mBEEF run on PdCu4(010) surface (C2/m), film thickness 3.7 Å finished: density of states within about 0.2 eV of the Fermi level = 0.338 states/eV per atom
r2SCAN+SOC run on Pd7SnGe2(100) surface (I4/mmm), film thickness 6.0 Å finished: calculated band gap = 0.0 eV
PET-OMAD-S (machine-learned potential) run on LiTiPtAl (P4/nmm) finished: volume = 15 Å³/atom
SevenNet-l3i5 (machine-learned potential) run on MgScNO (P4/mmm) finished: volume = 11 Å³/atom
LDA run on CaZr5N6(010) surface (C2/m), film thickness 14.6 Å finished: work function = 2.8 eV
r2SCAN+rVV10 run on MgI2 (R-3m), sheet, 3 layers finished: cleavage energy = 0.2 J/m2
MS0 run on BaZnO2 (Pna21), (100) surface, 12.6 Å film finished: ionization potential = 2.8 eV
r2SCAN run on ScInAlN3 (P2/m) finished: calculated widest gap near the Fermi level = 1.770 eV, calculated gap between filled and empty levels = 1.770 eV
PBEsol+DMFT run on CrAl(110) surface (Imma), film thickness 11.0 Å finished: largest lasting moment of a d shell in the paramagnet = 3.032 μB, largest instantaneous moment of a d shell = 3.415 μB
r2SCAN+D3(BJ) run on SnMoO4 (I4_1md), Ta_Mo, 1 of 4 replaced (remark: not the ground state; doubtful: the average over energy may be far from the value at the Fermi level itself, and can even change the other way) finished: density of states within about 0.4 eV of the Fermi level = 0.128 states/eV per atom
HSE06 run on Ir3Ge (I4/mcm), (101) surface, 4.4 Å film finished: calculated band gap = 0.0 eV
r2SCAN+rVV10 run on Hg3InGa2Te3I3 (P31m) finished: hole mass (harmonic mean over directions) = 0.339 m_e, energy of mixing from HgGaTeI and HgInTeI in the P3m1 structure = 0.339 meV/atom
PBEsol run on chalcopyrite cadmium silicon arsenide, Ag_Si, 1 of 8 replaced finished: substitution energy = 2.1 eV
HSE06 run on SrPtGa(11-20) surface (P-6m2), film thickness 6.5 Å (remark: doubtful) finished: density of states within about 0.2 eV of the Fermi level = 0.370 states/eV per atom
HSEsol run on Sc4PdIn3(110) surface (P4/mmm), film thickness 7.0 Å finished: work function = 4.0 eV
r2SCAN run on alpha-tungsten carbide, Mg_W, Mg doping level: 6.25% finished: density of states within about 0.4 eV of the Fermi level = 0.280 states/eV per atom
PBEsol run on CuCoCr4S8 (F-43m), neutral V_Cr, 28-atom host supercell, chemical potentials taken from the elemental phases (remark: doubtful) finished: formation energy = 3.2 eV
HSE06 run on MoRu2Al (P4/mmm), (110) surface, 8.4 Å film finished: density of states within about 0.2 eV of the Fermi level = 0.562 states/eV per atom
HSE06 run on FrAg3S2 (P-3m1) finished: volume = 34 Å³/atom
r2SCAN run on Mg10LaPd2 (P-1), neutral H_i, 26-atom host supercell, chemical potentials taken from the elemental phases finished: formation energy = -0.3 eV
r2SCAN run on ScVP2O8 (C2/m), neutral v_O (site 3 of 3), simulation box of 36 atoms finished: net spin moment of the cell = 6 μB, largest spin moment on one atom = 1.621 μB
BEEF-vdW run on Fe3Pt5Ni2 (P2/m) finished: density of states within about 0.4 eV of the Fermi level = 0.920 states/eV per atom, spin polarisation near the Fermi level = -46.32 %, largest spin moment on one atom = 3.092 μB
PBEsol run on Y3Sc2AlN6 (C2/m), neutral Y vacancy (site 1 of 2), 36-atom cell (remark: doubtful: the moment doesn't fit the electron count, so bands are partly filled on this k-mesh) finished: net spin moment of the cell = 1.258 μB, largest spin moment on one atom = 0.172 μB
SG4 run on MgRu2Al3 (P4/mmm) finished: density of states within about 0.2 eV of the Fermi level = 0.223 states/eV per atom